When orthorhombic Pca2₁ HfO$_2$ (clamped to the polar phase's (101) plane at +2% biaxial strain, in its own lowest orientation) is calculated with HSE06 on r²SCAN+rVV10 geometries (remark: not checked against measurements), the highest filled level relative to the polar Pca21 film's (aligned at the anions) is 0.00 eV and the lowest empty level relative to the polar Pca21 film's (aligned at the anions) is 0.00 eV.
When Pca2₁ ZrO$_2$ with 3.12% Ca on cation sites, compensated by vacancies on 1.56% of O sites (clamped to the polar phase's (111) plane at +3% biaxial strain, in its own lowest orientation, one quasi-random Zr31CaO63 cell) is calculated with HSE06 on r²SCAN+rVV10 geometries (remark: not checked against measurements), the highest filled level relative to the polar Pca21 film's (aligned at the anions) is 0.00 eV and the lowest empty level relative to the polar Pca21 film's (aligned at the anions) is 0.00 eV.